Simulation summary

| Formula | Space group | Case | Functional | Remark | Result |
|---|---|---|---|---|---|
| zircon-type HfSiO₄ | - | interstitial H atom | r2SCAN meta-GGA | - | binding energy of a single interstitial H atom -3.30 eV; effective volume of one added hydrogen atom 2.2 Å³; net spin moment change of the simulation cell after inserting one hydrogen atom 1 μB |
| La₁₂Ru₃₆Si₂₃C | P6̄m2, #187 | - | r2SCAN meta-GGA | - | density ρ 8.33 g/cc; ΔE vs. competing phases 108 meV atom⁻¹; atomisation energy per atom 6.06 eV per atom; electronic density of states at the Fermi level N(E_F) 0.36 per eV per atom |
| Sm3InS6 | Pnnm | - | HSE06 hybrid DFT | 4f levels left out | computed smallest direct band-gap energy E_g,dir 1.62 eV; bandgap calculated with spin–orbit coupling (SOC) 1.58 eV |
| Ba₆Mg₂MnHfMo₂O₁₈ | I4/mmm, #139 | - | r2SCAN+U | - | shear modulus 90 GPa; Young's modulus E 223 GPa |
| CsTlMgSnO₄ | R3, #146 | - | HSE06 hybrid DFT | - | net magnetic moment μ 0.0 μB per atom |
| BeTe | F4̄3m, #216 | interstitial H atom | the study of a defect in DD-RSH-CAM (with r2SCAN+rVV10's lattice and size correction) | - | DD-RSH-CAM donor ionization energy 1.88 eV; defect acceptor ionization energy E_A − E_V from DD-RSH-CAM 1.04 eV; DD-RSH-CAM depth of the defect's deepest level from the nearer band edge 1.04 eV; DD-RSH-CAM formation energy of H_i⁺ at the VBM referenced to H₂ gas 1.43 eV |
| Sn₂GeO₆ | P321, #150 | - | r2SCAN+rVV10 | - | ΔH_f -1.9 eV per atom |
| Hf₆PdAu | Pm3̄, #200 | - | r2SCAN meta-GGA | - | density ρ 14.30 g/cc; ΔE vs. competing phases 95 meV atom⁻¹; atomisation energy per atom 5.98 eV per atom; electronic density of states at the Fermi level N(E_F) 1.04 per eV per atom |
| Bi₁₅MoAs₈S₁₂ | P3m1, #156 | - | r2SCAN+rVV10 | - | ΔH_f -0.2 eV per atom |
| CdInO2 | R-3m | - | r2SCAN meta-GGA | - | computed energy band gap 0.0 eV |
| Ba₃Si₄Te | Pnma, #62 | - | r2SCAN meta-GGA | - | shear modulus 14 GPa; Young's modulus E 36 GPa |
| Bi₆Al₅IrTe₆O₃₆ | P321, #150 | - | r2SCAN meta-GGA | - | computed energy band gap 2.0 eV |